r2SCAN+rVV10 gives Ir$_{2}$As (iridium arsenide) (Fm-3m, #225) a shear modulus of 93 GPa and a Young's modulus of 250 GPa.
r2SCAN predicts that LuPtP (lutetium platinum phosphide) (P-6m2, #187) has a shear modulus of 48 GPa and a Young's modulus of 130 GPa.
r2SCAN gives NaMoSeS (P-1) a shear modulus of 47 GPa and a Young's modulus of 116 GPa.
r2SCAN gives Sr$_{2}$CuAsTe (P6$_{3}$/mmc, #194) a shear modulus of 34 GPa and a Young's modulus of 83 GPa.
r2SCAN+U gives Ti$_{2}$TaO$_{6}$ (titanium tantalum oxide) (C2/m, #12) a shear modulus of 137 GPa and a Young's modulus of 347 GPa.
r2SCAN gives C11b HfPd$_{2}$ a shear modulus of 43 GPa and a Young's modulus of 120 GPa.
r2SCAN+rVV10 gives Sr$_{2}$Ir$_{3}$Ge$_{3}$ (strontium iridium germanide) (P6$_{3}$/mcm, #193) a shear modulus of 35 GPa and a Young's modulus of 93 GPa.
r2SCAN gives TlSrHfSbO$_{6}$ (F-43m, #216) a shear modulus of 106 GPa and a Young's modulus of 264 GPa.
r2SCAN gives PbPoO$_{3}$ (P2$_{1}$/c, #14) a shear modulus of 21 GPa and a Young's modulus of 55 GPa.
r2SCAN gives KLa$_{2}$CuMo$_{4}$O$_{16}$ (P1, #1) a shear modulus of 25 GPa and a Young's modulus of 64 GPa.
r2SCAN+rVV10 predicts that MgHgIn$_{4}$Se$_{8}$ (magnesium mercury indium selenide) (P-4, #81) has a shear modulus of 16 GPa and a Young's modulus of 42 GPa.
r2SCAN+rVV10 gives In3GaSe4S2 (I41/amd) a shear modulus of 20 GPa and a Young's modulus of 52 GPa.